Relaxed structures from a DFT study of Mo((CH3)3CN)2(N(CH3)2)2 adsorbed on Mo(321) precovered with 7.8 O per nm²

They can include metastable forms and reference structures, such as a clean host or a free molecule. Learned potentials proposed many of the starting structures, and made any amorphous part.

A slab (C12H30Mo100N4O13), relaxed in rev-vdW-DF2 with the first 45 atoms held:
159
Lattice="13.6343 0 0 -5.9991 12.2436 0 0 0 30" pbc="T T F"
Mo 0 0 6
Mo 2.363 1.36 6
Mo 4.727 2.721 6
Mo 7.09 4.081 6
Mo 9.453 5.442 6
Mo -1.818 6.802 6
Mo 0.545 8.162 6
Mo 2.909 9.523 6
Mo 5.272 10.883 6
Mo 9.271 0.291 6.841
Mo 11.635 1.652 6.841
Mo 0.364 3.012 6.841
Mo 2.727 4.373 6.841
Mo 5.09 5.733 6.841
Mo 7.453 7.093 6.841
Mo -3.818 8.454 6.841
Mo -1.454 9.814 6.841
Mo 0.909 11.175 6.841
Mo 4.908 0.583 7.683
Mo 7.272 1.943 7.683
Mo 9.635 3.304 7.683
Mo -1.636 4.664 7.683
Mo 0.727 6.025 7.683
Mo 3.09 7.385 7.683
Mo 5.454 8.745 7.683
Mo 7.817 10.106 7.683
Mo -3.454 11.466 7.683
Mo 0.545 0.875 8.525
Mo 2.909 2.235 8.525
Mo 5.272 3.595 8.525
Mo 7.635 4.956 8.525
Mo 9.998 6.316 8.525
Mo -1.272 7.677 8.525
Mo 1.091 9.037 8.525
Mo 3.454 10.397 8.525
Mo 5.817 11.758 8.525
Mo 9.817 1.166 9.366
Mo 12.18 2.526 9.366
Mo 0.909 3.887 9.366
Mo 3.272 5.247 9.366
Mo 5.636 6.608 9.366
Mo 7.999 7.968 9.366
Mo -3.272 9.328 9.366
Mo -0.909 10.689 9.366
Mo 1.454 12.049 9.366
Mo 3.087 0.115 10.211
Mo 5.463 1.47 10.204
Mo 7.827 2.828 10.205
Mo 10.179 4.179 10.219
Mo -1.076 5.552 10.219
Mo 1.274 6.921 10.208
Mo 3.649 8.257 10.21
Mo 5.995 9.649 10.211
Mo -5.267 11 10.21
Mo 1.143 1.79 11.029
Mo 4.047 11.285 11.044
Mo 12.398 0.432 11.067
Mo 3.503 3.146 11.068
Mo 5.876 4.491 11.055
Mo 8.219 5.852 11.069
Mo -3.042 7.214 11.077
Mo -0.681 8.59 11.06
Mo 1.676 9.94 11.071
Mo 8.052 0.696 11.911
Mo 10.354 2.046 11.908
Mo -0.907 3.423 11.898
Mo 1.484 4.782 11.915
Mo 3.852 6.143 11.888
Mo 6.218 7.483 11.918
Mo 8.55 8.882 11.86
Mo -2.687 10.213 11.917
Mo -0.359 11.592 11.887
Mo 6.139 2.366 12.747
Mo 3.72 1.054 12.77
Mo 8.455 3.731 12.828
Mo 10.805 5.054 12.772
Mo -0.468 6.476 12.802
Mo 1.897 7.828 12.761
Mo 4.284 9.178 12.786
Mo 6.639 10.547 12.799
Mo -4.684 11.968 12.768
Mo 12.941 1.312 13.434
Mo 1.611 2.619 13.55
Mo 4.082 3.974 13.5
Mo 8.788 6.69 13.52
Mo -2.616 8.085 13.512
Mo 2.164 10.814 13.467
Mo 4.62 12.096 13.547
Mo 6.345 5.301 13.575
Mo -0.123 9.367 13.566
Mo -4.612 9.646 14.217
Mo -0.45 4.305 14.271
Mo 2.01 5.475 14.316
Mo 4.257 6.971 14.287
Mo 6.741 8.159 14.331
Mo -2.338 11.056 14.291
Mo 0.135 12.239 14.291
O 3.39 2.271 14.419
O 3.874 10.377 14.417
Mo 8.444 1.464 14.482
Mo 10.894 2.689 14.486
O 8.137 4.972 14.457
O -0.89 7.686 14.454
O 6.491 1.912 14.707
O 11.299 4.631 14.751
O 2.387 7.368 14.775
O 7.093 10.021 14.793
O -4.169 11.563 14.78
O 1.27 3.869 15.193
O 5.973 6.576 15.223
O -0.62 10.648 15.201
O 10.228 0.92 15.291
H 0.022 1.503 16.081
H 12.279 0.366 16.281
H 9.356 5.822 16.444
H 1.525 11.045 16.487
H 3.287 11.307 16.537
N 11.803 2.435 16.583
N 8.11 0.848 16.697
C 12.735 1.288 16.665
H 7.007 4.763 16.893
H -0.196 3.74 16.978
C 2.33 11.647 16.951
H 6.028 0.595 17.06
H 6.603 2.282 17.109
H -1.826 4.481 17.137
Mo 9.855 1.916 17.297
C -1.237 3.575 17.309
C 6.864 1.254 17.369
C 9.441 5.915 17.534
H 13.039 1.108 17.713
N 9.209 3.5 17.656
H 10.506 5.955 17.804
H 8.974 6.861 17.847
C 7.216 4.833 17.969
H 2.322 11.451 18.038
C 8.73 4.739 18.23
H 6.843 5.804 18.328
H -1.203 3.369 18.393
H 6.968 1.157 18.465
H 6.677 4.037 18.501
N 10.28 1.058 18.775
H 4.443 10.778 19.649
H 6.075 11.488 19.586
C 9.019 4.757 19.738
H 10.099 4.668 19.925
C 10.509 0.659 20.142
C 5.123 11.49 20.137
H 8.504 3.926 20.242
H 8.669 5.703 20.177
H 12.439 1.669 20.271
H 2.467 12.188 20.424
C 11.478 1.653 20.805
H 11.055 2.666 20.798
C 9.165 0.652 20.892
H 8.712 1.653 20.877
H 5.312 11.149 21.166
H 11.667 1.358 21.848
H 9.316 0.349 21.939

A slab (C12H30Mo100N4O13), relaxed in rev-vdW-DF2 with the first 45 atoms held:
159
Lattice="13.6343 0 0 -5.9991 12.2436 0 0 0 30" pbc="T T F"
Mo 0 0 6
Mo 2.363 1.36 6
Mo 4.727 2.721 6
Mo 7.09 4.081 6
Mo 9.453 5.442 6
Mo -1.818 6.802 6
Mo 0.545 8.162 6
Mo 2.909 9.523 6
Mo 5.272 10.883 6
Mo 9.271 0.291 6.841
Mo 11.635 1.652 6.841
Mo 0.364 3.012 6.841
Mo 2.727 4.373 6.841
Mo 5.09 5.733 6.841
Mo 7.453 7.093 6.841
Mo -3.818 8.454 6.841
Mo -1.454 9.814 6.841
Mo 0.909 11.175 6.841
Mo 4.908 0.583 7.683
Mo 7.272 1.943 7.683
Mo 9.635 3.304 7.683
Mo -1.636 4.664 7.683
Mo 0.727 6.025 7.683
Mo 3.09 7.385 7.683
Mo 5.454 8.745 7.683
Mo 7.817 10.106 7.683
Mo -3.454 11.466 7.683
Mo 0.545 0.875 8.525
Mo 2.909 2.235 8.525
Mo 5.272 3.595 8.525
Mo 7.635 4.956 8.525
Mo 9.998 6.316 8.525
Mo -1.272 7.677 8.525
Mo 1.091 9.037 8.525
Mo 3.454 10.397 8.525
Mo 5.817 11.758 8.525
Mo 9.817 1.166 9.366
Mo 12.18 2.526 9.366
Mo 0.909 3.887 9.366
Mo 3.272 5.247 9.366
Mo 5.636 6.608 9.366
Mo 7.999 7.968 9.366
Mo -3.272 9.328 9.366
Mo -0.909 10.689 9.366
Mo 1.454 12.049 9.366
Mo 3.1 0.122 10.205
Mo 5.462 1.468 10.217
Mo 7.827 2.831 10.207
Mo 10.18 4.179 10.222
Mo -1.081 5.547 10.219
Mo 1.269 6.916 10.211
Mo 3.65 8.256 10.205
Mo 5.998 9.649 10.209
Mo -5.261 10.985 10.211
Mo 1.141 1.787 11.031
Mo 4.039 11.293 11.036
Mo 12.399 0.439 11.066
Mo 3.497 3.139 11.076
Mo 5.872 4.49 11.055
Mo 8.224 5.858 11.076
Mo -3.039 7.212 11.067
Mo -0.688 8.574 11.066
Mo 1.676 9.939 11.069
Mo 8.049 0.703 11.916
Mo 10.36 2.057 11.911
Mo -0.903 3.42 11.909
Mo 1.484 4.782 11.916
Mo 3.85 6.141 11.878
Mo 6.218 7.491 11.913
Mo 8.563 8.87 11.895
Mo -2.682 10.203 11.9
Mo -0.35 11.592 11.886
Mo 6.127 2.37 12.742
Mo -4.64 11.917 12.729
Mo 3.684 1.001 12.831
Mo 8.452 3.739 12.825
Mo 10.806 5.078 12.78
Mo -0.477 6.501 12.808
Mo 1.913 7.826 12.758
Mo 4.286 9.188 12.773
Mo 6.62 10.572 12.763
Mo 12.964 1.285 13.449
Mo 4.077 3.979 13.509
Mo 8.793 6.694 13.507
Mo 2.189 10.824 13.462
Mo 4.63 12.111 13.543
Mo 1.6 2.593 13.563
Mo 6.34 5.306 13.567
Mo -2.617 8.085 13.577
Mo -0.067 9.373 13.576
Mo -2.226 10.972 14.221
Mo 6.137 0.001 14.308
Mo -0.45 4.306 14.271
Mo 2.011 5.464 14.316
Mo 4.267 6.971 14.279
Mo 6.715 8.168 14.308
Mo -4.696 9.789 14.301
O 3.405 2.297 14.425
O 3.898 10.384 14.41
Mo 8.441 1.472 14.472
Mo 10.903 2.701 14.48
O 8.12 4.975 14.451
O -0.831 7.684 14.454
O 6.487 1.922 14.707
O 11.305 4.64 14.758
O 2.396 7.357 14.768
O 7.058 10.066 14.789
O 1.267 3.863 15.196
O 5.978 6.572 15.215
O -3.016 9.373 15.201
O -0.479 10.623 15.23
O 10.229 0.937 15.285
H 0.011 1.517 16.129
H 12.262 0.384 16.306
H 9.301 5.836 16.394
H 1.564 11.016 16.5
H 3.322 11.316 16.538
N 11.787 2.453 16.594
N 8.109 0.833 16.69
C 12.714 1.305 16.699
H 6.959 4.748 16.85
H -0.217 3.764 16.991
C 2.36 11.637 16.953
H 6.032 0.547 17.065
H 6.581 2.245 17.105
H -1.85 4.501 17.144
Mo 9.836 1.931 17.291
C -1.259 3.597 17.32
C 6.859 1.22 17.367
C 9.389 5.934 17.484
N 9.175 3.517 17.614
H 10.454 5.982 17.75
H 12.996 1.126 17.754
H 8.917 6.879 17.795
C 7.171 4.832 17.924
H 2.362 11.45 18.042
C 8.686 4.755 18.183
H 6.789 5.802 18.274
H -1.228 3.393 18.404
H 6.969 1.129 18.462
H 6.643 4.034 18.467
N 10.246 1.103 18.79
H 6.032 11.544 19.649
C 8.974 4.783 19.691
H 4.399 10.834 19.7
H 10.055 4.713 19.88
H 8.606 5.724 20.126
C 10.459 0.722 20.166
H 8.471 3.946 20.198
C 5.073 11.554 20.186
H 12.387 1.733 20.307
H 8.413 0.009 20.43
C 11.419 1.724 20.828
H 10.997 2.738 20.802
C 9.106 0.724 20.898
H 8.651 1.724 20.865
H 5.247 11.227 21.223
H 11.595 1.443 21.877
H 9.244 0.434 21.95

A slab (C12H30Mo100N4O13), relaxed in rev-vdW-DF2 with the first 45 atoms held:
159
Lattice="13.6343 0 0 -5.9991 12.2436 0 0 0 30" pbc="T T F"
Mo 0 0 6
Mo 2.363 1.36 6
Mo 4.727 2.721 6
Mo 7.09 4.081 6
Mo 9.453 5.442 6
Mo -1.818 6.802 6
Mo 0.545 8.162 6
Mo 2.909 9.523 6
Mo 5.272 10.883 6
Mo 9.271 0.291 6.841
Mo 11.635 1.652 6.841
Mo 0.364 3.012 6.841
Mo 2.727 4.373 6.841
Mo 5.09 5.733 6.841
Mo 7.453 7.093 6.841
Mo -3.818 8.454 6.841
Mo -1.454 9.814 6.841
Mo 0.909 11.175 6.841
Mo 4.908 0.583 7.683
Mo 7.272 1.943 7.683
Mo 9.635 3.304 7.683
Mo -1.636 4.664 7.683
Mo 0.727 6.025 7.683
Mo 3.09 7.385 7.683
Mo 5.454 8.745 7.683
Mo 7.817 10.106 7.683
Mo -3.454 11.466 7.683
Mo 0.545 0.875 8.525
Mo 2.909 2.235 8.525
Mo 5.272 3.595 8.525
Mo 7.635 4.956 8.525
Mo 9.998 6.316 8.525
Mo -1.272 7.677 8.525
Mo 1.091 9.037 8.525
Mo 3.454 10.397 8.525
Mo 5.817 11.758 8.525
Mo 9.817 1.166 9.366
Mo 12.18 2.526 9.366
Mo 0.909 3.887 9.366
Mo 3.272 5.247 9.366
Mo 5.636 6.608 9.366
Mo 7.999 7.968 9.366
Mo -3.272 9.328 9.366
Mo -0.909 10.689 9.366
Mo 1.454 12.049 9.366
Mo 3.105 0.113 10.2
Mo 5.459 1.469 10.213
Mo 7.827 2.828 10.206
Mo 10.178 4.18 10.224
Mo -1.08 5.55 10.221
Mo 1.27 6.919 10.213
Mo 3.644 8.255 10.213
Mo 5.985 9.65 10.204
Mo -5.27 10.989 10.206
Mo 1.141 1.786 11.025
Mo 4.042 11.287 11.045
Mo 12.392 0.431 11.067
Mo 3.5 3.14 11.071
Mo 5.871 4.49 11.057
Mo 8.216 5.846 11.073
Mo -3.045 7.218 11.078
Mo -0.687 8.586 11.057
Mo 1.675 9.939 11.069
Mo 8.524 8.862 11.844
Mo 8.046 0.698 11.913
Mo 10.354 2.051 11.91
Mo -0.904 3.412 11.906
Mo 1.483 4.778 11.915
Mo 3.847 6.143 11.884
Mo 6.21 7.482 11.912
Mo -2.694 10.21 11.921
Mo -0.357 11.591 11.884
Mo 6.124 2.364 12.739
Mo -4.67 11.905 12.659
Mo 3.671 0.973 12.819
Mo 8.451 3.74 12.833
Mo 10.801 5.067 12.778
Mo -0.472 6.474 12.797
Mo 1.893 7.83 12.769
Mo 4.291 9.18 12.787
Mo 6.651 10.535 12.795
Mo 12.964 1.273 13.436
Mo 4.074 3.956 13.504
Mo 8.779 6.736 13.507
Mo -2.642 8.12 13.505
Mo 2.169 10.82 13.464
Mo 4.62 12.101 13.544
Mo 1.613 2.581 13.555
Mo 6.342 5.31 13.57
Mo -0.131 9.371 13.557
Mo 6.152 -0.001 14.301
Mo -0.445 4.294 14.267
Mo 2.011 5.455 14.312
Mo 4.264 6.971 14.283
Mo 6.735 8.193 14.334
Mo -4.61 9.758 14.309
O 3.408 2.268 14.432
O 8.136 4.998 14.443
O -0.915 7.681 14.431
O 3.88 10.384 14.414
Mo -2.324 11.001 14.403
Mo 8.448 1.477 14.473
Mo 10.912 2.697 14.473
O 6.491 1.917 14.699
O 11.31 4.642 14.751
O 2.392 7.349 14.77
O 7.066 10.053 14.819
O 1.274 3.844 15.184
O 5.979 6.585 15.211
O -0.528 10.633 15.213
O 10.23 0.937 15.282
O -3.666 10.78 15.709
H 0.028 1.452 16.048
H 12.266 0.341 16.27
H 9.372 5.85 16.39
H 1.532 11.067 16.507
H 3.295 11.326 16.545
C 12.743 1.257 16.645
N 11.832 2.42 16.567
N 8.122 0.871 16.695
H 7.039 4.813 16.909
H -0.144 3.692 16.983
C 2.341 11.67 16.961
H 6.039 0.634 17.071
H 6.627 2.318 17.106
H -1.762 4.464 17.134
Mo 9.877 1.93 17.285
C -1.191 3.546 17.304
C 6.882 1.288 17.371
C 9.498 5.944 17.476
N 9.251 3.53 17.614
H 13.058 1.075 17.689
H 10.573 5.973 17.706
H 9.054 6.896 17.805
C 7.279 4.879 17.979
H 2.338 11.484 18.049
C 8.8 4.775 18.196
H -1.171 3.333 18.388
H 6.922 5.851 18.352
H 6.99 1.198 18.467
H 6.752 4.083 18.524
N 10.291 1.091 18.776
H 4.399 10.805 19.647
H 6.048 11.472 19.554
C 9.132 4.797 19.696
H 10.217 4.708 19.852
C 10.53 0.684 20.139
H 8.793 5.744 20.142
C 5.107 11.5 20.122
H 12.489 1.639 20.243
H 8.631 3.967 20.216
H 8.473 0.024 20.449
C 11.534 1.651 20.788
H 11.14 2.677 20.785
C 9.198 0.711 20.908
H 8.772 1.724 20.904
H 5.305 11.154 21.147
H 11.727 1.352 21.829
H 9.357 0.4 21.952

A slab (C12H30Mo100N4O13), relaxed in rev-vdW-DF2 with the first 45 atoms held:
159
Lattice="13.6343 0 0 -5.9991 12.2436 0 0 0 30" pbc="T T F"
Mo 0 0 6
Mo 2.363 1.36 6
Mo 4.727 2.721 6
Mo 7.09 4.081 6
Mo 9.453 5.442 6
Mo -1.818 6.802 6
Mo 0.545 8.162 6
Mo 2.909 9.523 6
Mo 5.272 10.883 6
Mo 9.271 0.291 6.841
Mo 11.635 1.652 6.841
Mo 0.364 3.012 6.841
Mo 2.727 4.373 6.841
Mo 5.09 5.733 6.841
Mo 7.453 7.093 6.841
Mo -3.818 8.454 6.841
Mo -1.454 9.814 6.841
Mo 0.909 11.175 6.841
Mo 4.908 0.583 7.683
Mo 7.272 1.943 7.683
Mo 9.635 3.304 7.683
Mo -1.636 4.664 7.683
Mo 0.727 6.025 7.683
Mo 3.09 7.385 7.683
Mo 5.454 8.745 7.683
Mo 7.817 10.106 7.683
Mo -3.454 11.466 7.683
Mo 0.545 0.875 8.525
Mo 2.909 2.235 8.525
Mo 5.272 3.595 8.525
Mo 7.635 4.956 8.525
Mo 9.998 6.316 8.525
Mo -1.272 7.677 8.525
Mo 1.091 9.037 8.525
Mo 3.454 10.397 8.525
Mo 5.817 11.758 8.525
Mo 9.817 1.166 9.366
Mo 12.18 2.526 9.366
Mo 0.909 3.887 9.366
Mo 3.272 5.247 9.366
Mo 5.636 6.608 9.366
Mo 7.999 7.968 9.366
Mo -3.272 9.328 9.366
Mo -0.909 10.689 9.366
Mo 1.454 12.049 9.366
Mo 3.106 0.097 10.207
Mo 5.456 1.484 10.208
Mo 7.831 2.82 10.207
Mo 10.192 4.203 10.206
Mo -1.084 5.548 10.224
Mo 1.285 6.914 10.207
Mo 3.642 8.271 10.217
Mo 6.016 9.629 10.214
Mo -5.272 10.997 10.213
Mo 3.505 3.14 11.046
Mo 8.228 5.866 11.042
Mo 12.404 0.411 11.071
Mo 1.131 1.779 11.071
Mo 5.86 4.514 11.066
Mo -3.055 7.219 11.08
Mo -0.681 8.571 11.054
Mo 1.677 9.943 11.073
Mo 4.053 11.298 11.064
Mo 8.024 0.703 11.892
Mo 10.412 2.04 11.902
Mo -0.895 3.434 11.898
Mo 1.502 4.78 11.902
Mo 3.847 6.153 11.909
Mo 6.206 7.506 11.915
Mo 8.576 8.864 11.925
Mo -2.695 10.221 11.883
Mo -0.326 11.568 11.915
Mo 8.455 3.752 12.729
Mo -0.45 6.452 12.749
Mo 3.74 1.023 12.773
Mo 6.084 2.399 12.755
Mo 10.772 5.082 12.845
Mo 1.895 7.84 12.798
Mo 4.279 9.192 12.757
Mo 6.615 10.581 12.812
Mo -4.628 11.907 12.76
Mo 1.636 2.669 13.474
Mo 6.443 5.341 13.484
Mo -2.474 8.061 13.518
Mo 2.257 10.776 13.517
Mo 13.028 1.206 13.592
Mo 4.087 3.926 13.551
Mo 8.685 6.679 13.584
Mo -0.205 9.381 13.572
Mo 4.484 12.168 13.58
Mo 10.867 2.81 14.227
Mo 8.402 1.617 14.295
Mo -0.39 4.058 14.344
Mo 1.908 5.59 14.295
Mo 4.336 6.794 14.32
Mo 6.616 8.36 14.312
Mo -4.546 9.545 14.325
Mo -2.281 11.046 14.286
Mo 0.174 12.236 14.307
O 3.345 2.23 14.416
O 10.49 6.378 14.437
O 1.587 9.066 14.439
O 6.27 11.761 14.462
O 0.023 5.96 14.748
O 6.518 1.889 14.771
O 4.722 8.691 14.757
O -4.152 11.437 14.772
O 10.078 1.204 15.2
O -1.027 2.447 15.247
O 3.641 5.156 15.189
O 8.345 7.952 15.215
O -0.565 10.641 15.21
H 6.231 4.767 15.594
H 4.325 1.387 16.436
H 2.369 7.252 16.45
H 2.067 2.615 16.558
H 6.064 7.087 16.584
H 6.245 3.39 16.732
C 6.552 4.438 16.659
H 7.654 4.526 16.66
H 1.425 1.102 17.247
H 1.182 5.063 17.192
H 1.119 8.263 17.201
H -2.328 12.202 17.297
C 4.143 0.946 17.427
C 2.057 7.724 17.4
C 1.888 2.07 17.496
N 5.927 5.261 17.633
C 6.359 6.635 17.573
H 7.459 6.725 17.63
H 2.835 8.45 17.678
H -0.128 6.117 17.801
H 5.105 0.806 17.945
H 1.182 2.648 18.109
C 0.822 5.627 18.068
C 3.213 1.864 18.245
N 3.898 3.122 18.437
H 5.897 7.242 18.363
C 1.873 6.661 18.495
N 3.143 6.013 18.73
Mo 4.389 4.765 18.833
H 0.641 4.906 18.879
H 2.42 0.281 19.514
C 2.946 1.241 19.627
H 0.476 7.862 19.658
C 1.437 7.346 19.803
H 2.185 8.088 20.117
H 3.891 1.064 20.161
H 2.323 1.914 20.233
H 5.955 2.905 20.486
H 1.321 6.602 20.605
N 5.001 4.776 20.704
C 5.733 3.649 21.261
H 4.12 6.602 21.269
H 6.692 3.986 21.698
C 4.682 5.773 21.712
H 5.152 3.154 22.065
H 5.606 6.177 22.167
H 4.079 5.331 22.53

A slab (C12H30Mo100N4O13), relaxed in rev-vdW-DF2 with the first 45 atoms held:
159
Lattice="13.6343 0 0 -5.9991 12.2436 0 0 0 30" pbc="T T F"
Mo 0 0 6
Mo 2.363 1.36 6
Mo 4.727 2.721 6
Mo 7.09 4.081 6
Mo 9.453 5.442 6
Mo -1.818 6.802 6
Mo 0.545 8.162 6
Mo 2.909 9.523 6
Mo 5.272 10.883 6
Mo 9.271 0.291 6.841
Mo 11.635 1.652 6.841
Mo 0.364 3.012 6.841
Mo 2.727 4.373 6.841
Mo 5.09 5.733 6.841
Mo 7.453 7.093 6.841
Mo -3.818 8.454 6.841
Mo -1.454 9.814 6.841
Mo 0.909 11.175 6.841
Mo 4.908 0.583 7.683
Mo 7.272 1.943 7.683
Mo 9.635 3.304 7.683
Mo -1.636 4.664 7.683
Mo 0.727 6.025 7.683
Mo 3.09 7.385 7.683
Mo 5.454 8.745 7.683
Mo 7.817 10.106 7.683
Mo -3.454 11.466 7.683
Mo 0.545 0.875 8.525
Mo 2.909 2.235 8.525
Mo 5.272 3.595 8.525
Mo 7.635 4.956 8.525
Mo 9.998 6.316 8.525
Mo -1.272 7.677 8.525
Mo 1.091 9.037 8.525
Mo 3.454 10.397 8.525
Mo 5.817 11.758 8.525
Mo 9.817 1.166 9.366
Mo 12.18 2.526 9.366
Mo 0.909 3.887 9.366
Mo 3.272 5.247 9.366
Mo 5.636 6.608 9.366
Mo 7.999 7.968 9.366
Mo -3.272 9.328 9.366
Mo -0.909 10.689 9.366
Mo 1.454 12.049 9.366
Mo 3.11 0.112 10.183
Mo 5.444 1.458 10.241
Mo 7.815 2.822 10.194
Mo 10.162 4.182 10.216
Mo -1.09 5.531 10.218
Mo 1.279 6.921 10.188
Mo 3.635 8.268 10.214
Mo 5.99 9.628 10.222
Mo -5.267 10.992 10.204
Mo 1.117 1.763 11.032
Mo 5.813 4.502 11.044
Mo -0.701 8.573 11.049
Mo 12.368 0.406 11.093
Mo 3.487 3.124 11.056
Mo 8.184 5.851 11.072
Mo -3.071 7.204 11.062
Mo 1.632 9.923 11.08
Mo 3.997 11.286 11.076
Mo 7.961 0.673 11.927
Mo 10.332 2.041 11.889
Mo 1.466 4.737 11.869
Mo 3.77 6.149 11.886
Mo 6.144 7.505 11.944
Mo 8.549 8.844 11.914
Mo -2.699 10.199 11.866
Mo -0.383 11.568 11.915
Mo -0.95 3.397 11.955
Mo -0.475 6.464 12.641
Mo 6.098 2.439 12.693
Mo 10.722 5.058 12.741
Mo 6.59 10.473 12.743
Mo -4.595 11.877 12.66
Mo 3.619 1 12.804
Mo 8.365 3.712 12.786
Mo 1.849 7.78 12.766
Mo 4.159 9.134 12.802
Mo 12.899 1.136 13.522
Mo 1.529 2.623 13.484
Mo 6.26 5.472 13.513
Mo -2.516 8.03 13.508
Mo 4.052 3.974 13.592
Mo 8.654 6.739 13.593
Mo 2.004 10.766 13.585
Mo 4.392 12.059 13.615
Mo -0.208 9.409 13.714
Mo 1.872 5.484 14.219
O -1.759 6.066 14.225
O 7.775 11.477 14.207
O 4.766 2.161 14.304
O 9.528 4.501 14.311
O 5.261 10.153 14.27
Mo 5.872 0.392 14.436
Mo 8.377 1.34 14.375
Mo 10.721 2.726 14.418
Mo -0.625 4.36 14.418
Mo -4.697 9.647 14.352
Mo -2.203 10.967 14.381
Mo 4.172 6.817 14.518
Mo 6.464 8.359 14.573
O 11.509 0.95 14.971
O 7.229 6.525 14.989
O 9.734 7.901 14.953
O 1.072 3.721 15.13
O 3.549 5.063 15.283
O 11.804 3.725 15.733
H 0.719 6.859 15.747
O 4.948 7.883 15.816
O 7.602 9.289 15.76
H 2.021 8.126 15.861
N 0.028 8.86 15.914
H -3.954 11.9 15.856
N 7.342 0.836 16.025
H 7.364 3.649 15.958
Mo 0.794 10.951 16.023
N -1.229 11.633 16.022
C 1.028 7.83 16.222
H 4.012 11.541 16.211
H 3.252 1.697 16.304
H -1.514 7.437 16.309
H 9.458 2.63 16.395
H -2.018 9.134 16.447
H 5.814 3.051 16.569
C -1.19 8.442 16.632
C 6.874 3.17 16.823
H -3.615 10.37 16.801
C -3.572 11.473 16.811
H 4.424 9.935 16.862
C 3.813 10.84 17.032
C 7.557 1.829 17.15
N 2.404 10.502 17.08
C -2.167 12.014 17.136
C 3.688 1.294 17.231
C 9.066 2.105 17.295
H 1.075 7.625 17.307
H 4.645 1.793 17.392
H 9.654 1.195 17.454
H -4.305 11.797 17.567
H 6.958 3.865 17.674
H -1.001 8.397 17.723
H 4.145 11.305 17.982
H 3.017 1.553 18.064
H 9.251 2.809 18.121
C 2.093 9.824 18.335
H 2.671 8.887 18.435
H 1.02 9.582 18.41
C 7.091 1.291 18.506
H -1.878 10.303 18.46
C -1.713 11.388 18.463
H 6.004 1.2 18.565
H 7.545 0.31 18.707
H -0.65 11.572 18.66
H 2.351 10.467 19.198
H 7.407 1.982 19.302
H -2.291 11.814 19.297
